Crystal; Case; Method; Remark; Result
reaction Sc(MeCp)2* → Sc(cyclo[C(CH2)CHCHCHCH])(MeCp)* + H* on Al/Sc-terminated Al3Sc(111); -; r²SCAN+rVV10//rev-vdW-DF2; this method puts whole depositions too far uphill; reaction energy E_rxn, non-interacting separate adsorbates 0.02 eV
hydroxylated monoclinic HfO2(-111), with 2.3 terminal OH and 2.3 bridging OH per nm²; "N atom (in C7H11HfN; bonded to 2 C and Hf, and to Hf of the surface) of the adsorbed product of the step O-H* + O-Hf(C5H5)(NMe2)2* → (O)2Hf(C5H5)(NMe2)* + HNMe2 (earlier: HfCp(NMe2)3 binds at O-H and loses NMe2 as HNMe2), coverage 0.76 per nm²"; r²SCAN on r²SCAN+rVV10 geometries; the product may have lower forms; "ground-state q_Bader(N) -1.28 e; QTAIM charge of N in the presence of the core hole, including the hole's charge -1.20 e; gain in QTAIM electron population of the adsorbate due to the core hole (exaggerates the charge transfer) 0.24"